tetragonal vanadium nickel sulfide VNi$_{4}$S$_{4}$ (space group I-42m, no. 121)
functional: DFT-PBEsol
formation energy per atom: -0.58 eV/atom

rhombohedral Ti-Nb-W-Al compound TiNb$_{3}$W$_{3}$Al (space group R3, no. 146), +1.5% [11-20] uniaxial strain, lateral dimensions fixed
functional: r²SCAN+D3(BJ)
calculated electronic band gap: 0.00 eV